First-principles data

formula & symmetry & theory & film extinction coefficient at 248 nm & real part of the film's complex refractive index at 248 nm \\
\hline
Au3Si4P4H & No. 160 & r²SCAN with the gap of HSE06, with independent particles & 2.50 & 3.32 \\
Al3Au9Sm2 & No. 15 & r²SCAN, with independent particles & 2.15 & 1.61 \\